DFT results

| Formula | Case | Theory | Remark | E(parent bulk) − E(monoclinic P21/c bulk) [meV per cation] |
|---|---|---|---|---|
| freestanding (010)-oriented HfO2 thin film 4 cation layers thick, cut from the ferroelectric orthorhombic Pca2_1 phase | polar c axis, 2 O replaced with F (2 F per O) on each face of a 26 Å² surface cell | one-shot HSE06 on r2SCAN+rVV10 orbitals and geometries | not checked against measurements | 71.9 |
| freestanding (112)-oriented tetragonal ZrO2 (P42/nmc) thin film with a thickness of 8 cation layers | indexed in a 3.6 × 3.6 × 5.2 Å basis, double-sided H2O adsorption, 2 per side per 37 Å² cell | r2SCAN on r2SCAN+rVV10 geometries | not checked against measurements | 79.8 |
| freestanding (001)-oriented Hf0.5Zr0.5O2 thin film 6 cation layers thick, cut from the ferroelectric orthorhombic Pca2_1 phase | each surface takes up 1 H2O per 26 Å² cell, polar direction c, Hf and Zr ordered in alternate layers, face polarities refer to the film as cut | HSE06 on r2SCAN+rVV10 geometries | not checked against measurements | 67.1 |